{"compound": "HfTaAlC", "space_group": "P-6m2", "method": "r²SCAN", "remark": "metallic, and in good metals electrons carry most of the heat", "electronic contribution to the thermal conductivity at 300 K (Wiedemann–Franz law) [W/(m K)]": 25, "ratio of bulk modulus to shear modulus": 1.42, "P-wave velocity VP [km/s]": 5.63, "shear wave velocity [km/s]": 3.39, "average acoustic velocity [km/s]": 3.75, "θD [K]": 451, "minimum phonon thermal conductivity [W/(m K)]": 1.1}
{"compound": "CoGe₂", "space_group": "Fm-3m", "method": "r²SCAN", "remark": "metallic, and in good metals electrons carry most of the heat", "electronic contribution to the thermal conductivity at 300 K (Wiedemann–Franz law) [W/(m K)]": 39, "ratio of bulk modulus to shear modulus": 3.42, "P-wave velocity VP [km/s]": 5.02, "shear wave velocity [km/s]": 2.30, "average acoustic velocity [km/s]": 2.60, "θD [K]": 316, "minimum phonon thermal conductivity [W/(m K)]": 0.90}
{"compound": "Hf₄AuGeC₂", "space_group": "P-6m2", "method": "r²SCAN", "remark": "metallic, and in good metals electrons carry most of the heat", "Wiedemann–Franz estimate of the electron thermal conductivity in PBEsol at 300 K [W/(m K)]": 24, "ratio of bulk modulus to shear modulus": 2.01, "P-wave velocity VP [km/s]": 4.64, "shear wave velocity [km/s]": 2.54, "average acoustic velocity [km/s]": 2.83, "θD [K]": 334, "minimum phonon thermal conductivity [W/(m K)]": 0.85}
{"compound": "L12 Cu₃Ag", "method": "r²SCAN", "remark": "metallic, and in good metals electrons carry most of the heat", "electronic contribution to the thermal conductivity at 300 K (Wiedemann–Franz law) [W/(m K)]": 290, "ratio of bulk modulus to shear modulus": 3.25, "P-wave velocity VP [km/s]": 4.58, "shear wave velocity [km/s]": 2.14, "average acoustic velocity [km/s]": 2.41, "θD [K]": 305, "minimum phonon thermal conductivity [W/(m K)]": 0.89}
{"compound": "Pr2Pt3Si5", "space_group": "Ibam", "method": "r²SCAN", "remark": "metallic, and in good metals electrons carry most of the heat", "electronic contribution to the thermal conductivity at 300 K (Wiedemann–Franz law) [W/(m K)]": 20, "ratio of bulk modulus to shear modulus": 2.02, "P-wave velocity VP [km/s]": 5.10, "shear wave velocity [km/s]": 2.78, "average acoustic velocity [km/s]": 3.10, "θD [K]": 354, "minimum phonon thermal conductivity [W/(m K)]": 0.87}
{"compound": "Ta₅W₂", "space_group": "R-3m", "method": "r²SCAN", "remark": "metallic, and in good metals electrons carry most of the heat", "electronic contribution to the thermal conductivity at 300 K (Wiedemann–Franz law) [W/(m K)]": 53, "ratio of bulk modulus to shear modulus": 2.89, "P-wave velocity VP [km/s]": 4.39, "shear wave velocity [km/s]": 2.14, "average acoustic velocity [km/s]": 2.40, "θD [K]": 276, "minimum phonon thermal conductivity [W/(m K)]": 0.72}
{"compound": "YPd₃S₄", "space_group": "Pm-3n", "method": "r²SCAN", "remark": "metallic, and in good metals electrons carry most of the heat", "electronic contribution to the thermal conductivity at 300 K (Wiedemann–Franz law) [W/(m K)]": 7.6, "ratio of bulk modulus to shear modulus": 4.11, "P-wave velocity VP [km/s]": 5.05, "shear wave velocity [km/s]": 2.17, "average acoustic velocity [km/s]": 2.45, "θD [K]": 275, "minimum phonon thermal conductivity [W/(m K)]": 0.74}
{"compound": "Ca₂Pt₃Al₉", "space_group": "Cmcm", "method": "r²SCAN", "remark": "metallic, and in good metals electrons carry most of the heat", "electronic contribution to the thermal conductivity at 300 K (Wiedemann–Franz law) [W/(m K)]": 37, "ratio of bulk modulus to shear modulus": 1.37, "P-wave velocity VP [km/s]": 6.03, "shear wave velocity [km/s]": 3.67, "average acoustic velocity [km/s]": 4.05, "θD [K]": 470, "minimum phonon thermal conductivity [W/(m K)]": 1.1}